cubic diamond (C), substitutional N, net charge -1 e
functional: r2SCAN meta-GGA
on-site force constant of N along the softest direction: 24.6 eV/Å²
on-site IFC of N (intermediate axis): 53.3 eV/Å²
N self-force constant along the stiffest principal axis: 53.3 eV/Å²

AlAs, substitutional N on the As site, zero net charge
functional: r2SCAN meta-GGA
onsite force constant Φii of the nitrogen atom along any direction: 11.3 eV/Å²

MgO [Fm-3m], N on O's site, charge +1, 2 unpaired electrons
functional: r2SCAN meta-GGA
on-site force constant of N along the softest direction: 7.4 eV/Å²
on-site IFC of N (intermediate axis): 7.4 eV/Å²
N self-force constant along the stiffest principal axis: 11.1 eV/Å²

cubic BAs, substitutional N on the As site, defect charge -1, 1 unpaired spin, with off-site relaxation of N
functional: DFT (PBEsol)
remark: from a small supercell, whose images affect the defect strongly
on-site force constant of N along the softest direction: 8.3 eV/Å²
on-site IFC of N (intermediate axis): 25.5 eV/Å²
N self-force constant along the stiffest principal axis: 25.5 eV/Å²

InAs, substitutional N on the As site, zero net charge
functional: r2SCAN meta-GGA
remark: the host's gap nearly or wholly closes in this functional
onsite force constant Φii of the nitrogen atom along any direction: 9.9 eV/Å²

wurtzite AlN [P63mc]
functional: r2SCAN meta-GGA
on-site force constant of N along the softest direction: 21.3 eV/Å²
on-site IFC of N (intermediate axis): 22.4 eV/Å²
N self-force constant along the stiffest principal axis: 22.4 eV/Å²

c-BP, substitutional N on the P site, zero net charge
functional: DFT (PBEsol)
onsite force constant Φii of the nitrogen atom along any direction: 18.9 eV/Å²

GaInZnO₄ [R3m, #160], substitutional N on the O site, ordered structural model, O site with 3 Ga and 1 Zn nearest neighbors, q = -1
functional: r2SCAN meta-GGA
on-site force constant of N along the softest direction: 6.9 eV/Å²
on-site IFC of N (intermediate axis): 27.1 eV/Å²
N self-force constant along the stiffest principal axis: 27.1 eV/Å²